Simulation summary

compound, symmetry, functional, result
Li₂BaIn₂Sn₂, R3̄m, r2SCAN meta-GGA, real part of the dielectric function at 633 nm 8.8; imaginary part of the dielectric constant at a wavelength of 633 nm 27
Ba₃BiN₂, Cmcm, r²SCAN+rVV10, Bader partial charge averaged over Ba sites 1.25 e; Bader partial charge averaged over Bi sites -1.89 e; Bader partial charge averaged over N sites -0.93 e
ScMgRh4Al2, P4/mmm, r2SCAN meta-GGA, Mg–Rh nearest-neighbor distance 2.63 Å; Rh–Al nearest-neighbor distance 2.63 Å; Sc–Rh nearest-neighbor distance 2.66 Å
C20H20CuF6N4P, I-4, r²SCAN+rVV10, H–C nearest-neighbor distance 1.08 Å; N–C nearest-neighbor distance 1.35 Å; P–F nearest-neighbor distance 1.62 Å; N–Cu nearest-neighbor distance 1.99 Å
Co2ZnGa, I4/mmm, r2SCAN meta-GGA, real part of the dielectric function at 633 nm 0.65; imaginary part of the dielectric constant at a wavelength of 633 nm 20
Ba₂IrPtZn₆, Fm3̄m, r2SCAN meta-GGA, interband contribution to ε_2 at 0.5 eV 1.4; interband contribution to ε_2 at 0.75 eV 5.7; interband contribution to ε_2 at 1 eV 9.4; interband contribution to ε_2 at 1.25 eV 5.3; interband contribution to ε_2 at 1.5 eV 2.7; interband contribution to ε_2 at 2 eV 7.2
Pd2AgAu, R3m, r2SCAN meta-GGA, Bader partial charge averaged over Pd sites -0.03 e; Bader partial charge averaged over Ag sites 0.15 e; Bader partial charge averaged over Au sites -0.09 e
La2Rh4SnAs3, P-4m2, r2SCAN meta-GGA, DOS at E_F 0.73 per eV per atom
Sr₂TiIrO₆, C2/m, r2SCAN meta-GGA, average on-site plus induced spin moment μ_s per Ir 0.99 μ_B
Zn7Al, P-6m2, r2SCAN meta-GGA, lightness in the CIE L*a*b* color space 92; CIE a* -1; yellowness (b*) -2; CIELAB chroma 2
CaMgPt₂Al₂, P3̄m1, r2SCAN meta-GGA, Bader partial charge averaged over Ca sites 1.44 e; Bader partial charge averaged over Mg sites 1.60 e; Bader partial charge averaged over Pt sites -3.10 e; Bader partial charge averaged over Al sites 1.58 e
Sr₄Pd₂Ag₃, C2/m, r2SCAN meta-GGA, interband contribution to ε_2 at 3 eV 4.9; interband contribution to ε_2 at 5 eV 3.3